DFT results

DFT (PBEsol) predicts that NbRu3 (0001) (space group P63/mmc) (8.7 Å film) has a work function φ of 4.61 eV.
TM gives BaMgCu2 (11-20) (space group R-3m) (9.0 Å film) a work function φ of 2.93 eV.
SCAN+rVV10 predicts that the (110) surface of Pd2Au2Ag3 (space group C2/m) (7.3 Å film) has a work function φ of 5.02 eV.
DFT (PBEsol) gives TiPtSi2 (010) (space group Pmn21) (16.7 Å film) a work function φ of 4.00 eV.
DFT (r2SCAN) gives a (100) film of HfZrCoAs (about 10 Å thick (on the ordered crystal's own axes)) a work function φ of 4.06 eV.
DFT (PBEsol) gives La2PdAs (001) (space group Cmcm) (6.5 Å film) a work function φ of 3.05 eV.
r2SCAN+D3(BJ) gives a 2D form of TaNi2Te3 (space group P21/m) (1 layer) a work function φ of 4.63 eV.
DFT (LDA) gives the (100) surface of LaAg3Al (space group I4mm) (8.6 Å film) a work function φ of 3.86 eV.
HSEsol predicts that BaGa (11-20) (space group P63/mmc) (11.2 Å film) has a work function φ of 2.62 eV.
hybrid DFT (HSE06) gives Sc3Ga (10-10) (space group P63/mmc) (10.7 Å film) a work function φ of 3.25 eV.
DFT (PBEsol) gives Sc2Ge (101) (space group P4/nmm) (10.6 Å film) a work function φ of 2.69 eV.
DFT (PBEsol) gives the (100) surface of TiTa (space group P4/nmm) (11.4 Å film) a work function φ of 3.68 eV.
hybrid DFT (HSE06) predicts that PtAuAg2 (010) (space group C2/m) (4.2 Å film) (remark: doubtful) has a work function φ of 4.42 eV.
DFT (PBEsol) gives the (100) surface of TaRuCo2 (space group I4/mmm) (5.5 Å film) a work function φ of 4.65 eV.
DFT (PBEsol) gives vanadium dioxide (100) (space group I4/m) (10.0 Å film) a work function φ of 5.58 eV. In experiments on VO2 (P21/c), the work function is 4.81 eV.
DFT (PBEsol) predicts that TaWCr2 (110) (space group Fm-3m) (8.6 Å film) has a work function φ of 4.79 eV.